Compound & Symmetry & System & Theory & Volume [Å³ per atom] \\
\hline
LaYCu$_2$S$_4$ & P-3m1 & - & WC & 26.9 \\
pyrochlore Lu$_2$V$_2$O$_7$ & - & at a pressure of 12 GPa & MACE-MPA-0 (machine-learned potential) & 10.7 \\
BePb$_3$S$_2$Te$_2$ & R3m & - & DFT (r2SCAN) & 33.4 \\
Zr$_2$PdSb$_3$ & P-4m2 & - & DFT (r2SCAN) & 22.5 \\